DFT results

Compound	Space group	System	Method	(0001) out-of-plane strain [%]
Si2CGe	R3m	+0.5% biaxial strain in the (0001) plane	DFT-PBE	-0.243
InAlAsSb	R3m	-3.6% biaxial strain in the (0001) plane	DFT-PBE	1.988
TaCr5N6	P-6m2	-3% biaxial strain in the (0001) plane	DFT-PBE	1.265
RuPt	R-3m	-0.5% biaxial strain in the (0001) plane	DFT-r2SCAN	0.337
1T-titanium(IV) telluride	-	+2% biaxial strain in the (0001) plane	PBE+D3(BJ)	-1.281
ordered MoSe1.25Te0.75	P3m1	+3.6% biaxial strain in the (0001) plane	PBE+D3(BJ)	-1.535
TaMoS4	P-6m2	+0.5% biaxial strain in the (0001) plane	PBE+D3(BJ)	-0.119
TlSbPBr	R3m	+1.6% biaxial strain in the (0001) plane	DFT-PBEsol	-2.116